Simulation summary

[r2SCAN] MgPd₁₅Sb₄ (P4/mmm): 4d-projected local density of states at the Fermi level per eV per palladium atom = 0.30, 5s-projected local density of states at the Fermi level per eV per antimony atom = 0.042, 5p-projected local density of states at the Fermi level per eV per antimony atom = 0.56
[r2SCAN] Zr₂Pt₉Sn (P4/mmm): 4d-projected local density of states at the Fermi level per eV per zirconium atom = 0.033, 5d-projected local density of states at the Fermi level per eV per platinum atom = 0.19, 5s-projected local density of states at the Fermi level per eV per tin atom = 0.017, 5p-projected local density of states at the Fermi level per eV per tin atom = 0.20
[r2SCAN+rVV10] CuCrTe4 (P2/m): 3d-projected local density of states at the Fermi level per eV per copper atom = 0.14, 3d-projected local density of states at the Fermi level per eV per chromium atom = 0.27, 5s-projected local density of states at the Fermi level per eV per tellurium atom = 0.013, 5p-projected local density of states at the Fermi level per eV per tellurium atom = 0.26
[r2SCAN] TaNbMo₂ (F4̄3m): 5d-projected local density of states at the Fermi level per eV per tantalum atom = 0.59, 4d-projected local density of states at the Fermi level per eV per niobium atom = 0.63, 4d-projected local density of states at the Fermi level per eV per molybdenum atom = 0.45
[r2SCAN+U] CrRhTiO₆ (P4₂nm): 3d-projected local density of states at the Fermi level per eV per chromium atom = 0.28, 4d-projected local density of states at the Fermi level per eV per rhodium atom = 0.49, 3d-projected local density of states at the Fermi level per eV per titanium atom = 0.086, 2p-projected local density of states at the Fermi level per eV per oxygen atom = 0.11
[r2SCAN] La₈PdPt₅ (I4̄): 5d-projected local density of states at the Fermi level per eV per lanthanum atom = 1.27, 4f-projected local density of states at the Fermi level per eV per lanthanum atom = 0.17, 4d-projected local density of states at the Fermi level per eV per palladium atom = 0.16, 5d-projected local density of states at the Fermi level per eV per platinum atom = 0.16
[r2SCAN+rVV10] LiPaTiSe₄ (Imma): 6d-projected local density of states at the Fermi level per eV per protactinium atom = 0.14, 5f-projected local density of states at the Fermi level per eV per protactinium atom = 0.68, 3d-projected local density of states at the Fermi level per eV per titanium atom = 1.28, 4p-projected local density of states at the Fermi level per eV per selenium atom = 0.037
[r2SCAN] Y₂NiPtC (P4/mmm): 4d-projected local density of states at the Fermi level per eV per yttrium atom = 0.43, 3d-projected local density of states at the Fermi level per eV per nickel atom = 0.61, 5d-projected local density of states at the Fermi level per eV per platinum atom = 0.17, 2p-projected local density of states at the Fermi level per eV per carbon atom = 0.30
[r2SCAN+rVV10] Y₆Sb₃PSe₂ (C2/m): 4d-projected local density of states at the Fermi level per eV per yttrium atom = 0.49, 5s-projected local density of states at the Fermi level per eV per antimony atom = 0.003, 5p-projected local density of states at the Fermi level per eV per antimony atom = 0.10, 3p-projected local density of states at the Fermi level per eV per phosphorus atom = 0.059, 4p-projected local density of states at the Fermi level per eV per selenium atom = 0.060
[r2SCAN] Au₂Zn (Immm): 5d-projected local density of states at the Fermi level per eV per gold atom = 0.063, 3d-projected local density of states at the Fermi level per eV per zinc atom = 0.006
[r2SCAN] CaLaRh₂In₄ (Amm2): 3d-projected local density of states at the Fermi level per eV per calcium atom = 0.23, 5d-projected local density of states at the Fermi level per eV per lanthanum atom = 0.47, 4f-projected local density of states at the Fermi level per eV per lanthanum atom = 0.060, 4d-projected local density of states at the Fermi level per eV per rhodium atom = 0.36, 5s-projected local density of states at the Fermi level per eV per indium atom = 0.056, 5p-projected local density of states at the Fermi level per eV per indium atom = 0.31
[r2SCAN+rVV10] AgIn5Te8 (F-43m): 4d-projected local density of states at the Fermi level per eV per silver atom = 0.037, 5s-projected local density of states at the Fermi level per eV per indium atom = 0.001, 5p-projected local density of states at the Fermi level per eV per indium atom = 0.002, 5s-projected local density of states at the Fermi level per eV per tellurium atom = 0.00, 5p-projected local density of states at the Fermi level per eV per tellurium atom = 0.067
[r2SCAN] La3Tl5 (Cmcm): 5d-projected local density of states at the Fermi level per eV per lanthanum atom = 0.84, 4f-projected local density of states at the Fermi level per eV per lanthanum atom = 0.088, 6s-projected local density of states at the Fermi level per eV per thallium atom = 0.027, 6p-projected local density of states at the Fermi level per eV per thallium atom = 0.34
[r2SCAN+rVV10] AuSb2 (P-3m1): 5d-projected local density of states at the Fermi level per eV per gold atom = 0.12, 5s-projected local density of states at the Fermi level per eV per antimony atom = 0.055, 5p-projected local density of states at the Fermi level per eV per antimony atom = 0.58
[r2SCAN+rVV10] 4Hc-TaSe2 (P63mc): 5d-projected local density of states at the Fermi level per eV per tantalum atom = 0.98, 4p-projected local density of states at the Fermi level per eV per selenium atom = 0.14
[r2SCAN] Ta₂Mo₂C₃ (C2/m): 5d-projected local density of states at the Fermi level per eV per tantalum atom = 0.39, 4d-projected local density of states at the Fermi level per eV per molybdenum atom = 0.74, 2p-projected local density of states at the Fermi level per eV per carbon atom = 0.13
[r2SCAN] Y₇Au₂Te₂ (Imm2): 4d-projected local density of states at the Fermi level per eV per yttrium atom = 0.86, 5d-projected local density of states at the Fermi level per eV per gold atom = 0.076, 5s-projected local density of states at the Fermi level per eV per tellurium atom = 0.010, 5p-projected local density of states at the Fermi level per eV per tellurium atom = 0.045
[r2SCAN] Nb₂VIr (Ama2): 4d-projected local density of states at the Fermi level per eV per niobium atom = 0.45, 3d-projected local density of states at the Fermi level per eV per vanadium atom = 0.85, 5d-projected local density of states at the Fermi level per eV per iridium atom = 0.28
[r2SCAN] Nb₂Mn₃Pd (Ama2): 4d-projected local density of states at the Fermi level per eV per niobium atom = 1.46, 3d-projected local density of states at the Fermi level per eV per manganese atom = 0.62, 4d-projected local density of states at the Fermi level per eV per palladium atom = 0.33
[r2SCAN+U] K₄AgNp₃O₁₂ (Im3̄m): 4d-projected local density of states at the Fermi level per eV per silver atom = 1.03, 6d-projected local density of states at the Fermi level per eV per neptunium atom = 0.007, 5f-projected local density of states at the Fermi level per eV per neptunium atom = 0.25, 2p-projected local density of states at the Fermi level per eV per oxygen atom = 0.12
[r2SCAN] Ti₅MoMn₆ (Immm): 3d-projected local density of states at the Fermi level per eV per titanium atom = 0.47, 4d-projected local density of states at the Fermi level per eV per molybdenum atom = 0.22, 3d-projected local density of states at the Fermi level per eV per manganese atom = 0.83
[r2SCAN] Ra₃AlO₅ (I4/mcm): 6d-projected local density of states at the Fermi level per eV per radium atom = 0.051, 3p-projected local density of states at the Fermi level per eV per aluminum atom = 0.003, 2p-projected local density of states at the Fermi level per eV per oxygen atom = 0.79
[r2SCAN] ZnMnN (Cm): 3d-projected local density of states at the Fermi level per eV per zinc atom = 0.012, 3d-projected local density of states at the Fermi level per eV per manganese atom = 0.51, 2p-projected local density of states at the Fermi level per eV per nitrogen atom = 0.19
[r2SCAN] W2Fe3Ir4 (C2/m): 5d-projected local density of states at the Fermi level per eV per tungsten atom = 0.58, 3d-projected local density of states at the Fermi level per eV per iron atom = 0.72, 5d-projected local density of states at the Fermi level per eV per iridium atom = 0.46